optB88-vdW predicts that 1T-HfS2 (P-3m1) has a lowest optical phonon frequency at Γ (imaginary shown as negative) of 137.3 cm-1.
PET-OMAD-S+D3(BJ) (machine-learned potential) predicts that rhombohedral Sb₂Te₃ (R-3m, #166) (+1.5% [11-20] uniaxial strain, lateral dimensions fixed) has a lowest optical phonon frequency at Γ (imaginary shown as negative) of 55.44 cm-1.
SevenNet-l3i5 (machine-learned potential) gives tetragonal Zr₂PbCaO₆ (P4/mmm, #123) a lowest optical phonon frequency at Γ (imaginary shown as negative) of -160.1 cm-1.
PET-OMat-S (machine-learned potential) predicts that tetragonal Zn₃CdSeTe₃ (P4/mmm, #123) has a lowest optical phonon frequency at Γ (imaginary shown as negative) of -102.5 cm-1.
PBE+D3(BJ) gives monoclinic SnZrS₄ (P2/m, #10) a lowest optical phonon frequency at Γ (imaginary shown as negative) of 40.50 cm-1.
DFT (PBE) gives trigonal PdRb₂C₂ (P-3m1, #164) (under biaxial strain of +0.75% in the (0001) plane) a lowest optical phonon frequency at Γ (imaginary shown as negative) of 36.77 cm-1, an ε_∞ (isotropic average) of 5.055 and a mean long-wavelength refractive index of 2.248.
DFT (PBE) predicts that alpha-NaOH (uniaxial strain ∥ [010]: -4.5%) has a lowest optical phonon frequency at Γ (imaginary shown as negative) of -318.5 cm-1.
r2SCAN meta-GGA gives YAu2Tl (Fm-3m) (at 1 GPa) a lowest optical phonon frequency at Γ (imaginary shown as negative) of 69.36 cm-1.
DFT-LDA predicts that zinc-blende SnGe (under biaxial strain of +3% in the (001) plane) has a lowest optical phonon frequency at Γ (imaginary shown as negative) of 226.9 cm-1.
DFT (PBE) gives GeSnO3 (Pm-3m) a lowest optical phonon frequency at Γ (imaginary shown as negative) of -240.2 cm-1.
DFT (PBEsol) gives trigonal AuInSb₂ (P3m1, #156) a lowest optical phonon frequency at Γ (imaginary shown as negative) of 24.64 cm-1.
DFT (PBEsol) gives tetragonal CuPt (P4/mmm, #123) (at 3 gigapascals) a lowest optical phonon frequency at Γ (imaginary shown as negative) of 174.7 cm-1.
Tersoff (force field) gives zinc-blende GaAs (F-43m) (-1% uniaxial strain along [001]) a lowest optical phonon frequency at Γ (imaginary shown as negative) of 349.5 cm-1.
DFT (PBE) predicts that cubic TiZrBa₂O₆ (Fm-3m, #225) (remark: doubtful) has a lowest optical phonon frequency at Γ (imaginary shown as negative) of 84.64 cm-1.
DFT (PBEsol) gives tetragonal RbN₂ (I4/mmm, #139) (under biaxial strain of -0.75% in the (100) plane) a lowest optical phonon frequency at Γ (imaginary shown as negative) of 163.5 cm-1.
MACE-MPA-0 (machine-learned potential) gives monoclinic Ga₄InAlAs₆ (Cm, #8) (under biaxial strain of +2.4% in the (001) plane) a lowest optical phonon frequency at Γ (imaginary shown as negative) of 53.62 cm-1.
PET-OMAD-S (machine-learned potential) predicts that rhombohedral GaBAsSb (R3m, #160) (keeping the InBAsSb lattice) has a lowest optical phonon frequency at Γ (imaginary shown as negative) of 71.78 cm-1.
PET-MAD-S 1.6 (machine-learned potential) predicts that hexagonal HfN (P6₃/mmc, #194) has a lowest optical phonon frequency at Γ (imaginary shown as negative) of 132.5 cm-1.
DFT (PBEsol) predicts that rhombohedral PbLi₈O₆ (R-3, #148) has a lowest optical phonon frequency at Γ (imaginary shown as negative) of 172.9 cm-1, an ε_∞ (isotropic average) of 3.696, a mean long-wavelength refractive index of 1.922 and a birefringence Δn (n_e − n_o) of 0.054.
PBE+D3(BJ) predicts that hexagonal MoWO₂S₂ (P-6m2, #187) (at 4 gigapascals) has a lowest optical phonon frequency at Γ (imaginary shown as negative) of 34.66 cm-1.
GFN1-xTB (tight binding) predicts that hcp Ti (under biaxial strain of +1.5% in the (0001) plane) has a lowest optical phonon frequency at Γ (imaginary shown as negative) of 154.5 cm-1.
MACE-MPA-0 (machine-learned potential) predicts that orthorhombic TaPF (Cmmm, #65) (remark: doubtful: it relaxed to a cell whose proportions differ from the given one's by over 8%) has a lowest optical phonon frequency at Γ (imaginary shown as negative) of -113.9 cm-1.
SevenNet-0 (machine-learned potential) predicts that orthorhombic MgSr₃HF₇ (Amm2, #38) has a lowest optical phonon frequency at Γ (imaginary shown as negative) of -123.0 cm-1.
MACE-MPA-0 (machine-learned potential) gives a two-dimensional crystal of HfWTe₄ a lowest optical phonon frequency at Γ (imaginary shown as negative) of 47.92 cm-1.
r²SCAN+D3(BJ)-ATM predicts that KNbO3 (P4mm) has a lowest optical phonon frequency at Γ (imaginary shown as negative) of -121.1 cm-1, an ε_∞ (isotropic average) of 5.127, a mean long-wavelength refractive index of 2.264 and a birefringence Δn (n_e − n_o) of -0.203. In experiments on KNbO3 (Amm2), the electronic permittivity is 4.69, the refractive index is 2.33 (at 633 nm) and the size of the birefringence is 0.1478 (single crystal).
MACE-MPA-0 (machine-learned potential) gives trigonal Sc₃YAl₂O₉ (P3m1, #156) a lowest optical phonon frequency at Γ (imaginary shown as negative) of -224.2 cm-1.
DFT (PBEsol) gives trigonal ZnCdMgSe₃ (P3m1, #156) a lowest optical phonon frequency at Γ (imaginary shown as negative) of 37.28 cm-1.
DFT (PBEsol) predicts that NiAs-type BiPt has a lowest optical phonon frequency at Γ (imaginary shown as negative) of 69.60 cm-1.
r2SCAN meta-GGA predicts that PtSe (P42/mmc) (on the lattice of PtS) has a lowest optical phonon frequency at Γ (imaginary shown as negative) of 90.81 cm-1.
PET-MAD-S 1.6 (machine-learned potential) gives hexagonal-diamond Ge (P63/mmc) (+1% uniaxial strain along [11-20]) a lowest optical phonon frequency at Γ (imaginary shown as negative) of 60.11 cm-1.
r2SCAN meta-GGA predicts that trigonal Al₃P₂As (P3m1, #156) (keeping the Ga₃P₂As lattice) has a lowest optical phonon frequency at Γ (imaginary shown as negative) of 82.80 cm-1.
MACE-MPA-0 (machine-learned potential) predicts that orthorhombic SiGe (Pmna, #53) ([100]–[010] shear strain: +4.5%) has a lowest optical phonon frequency at Γ (imaginary shown as negative) of 86.89 cm-1.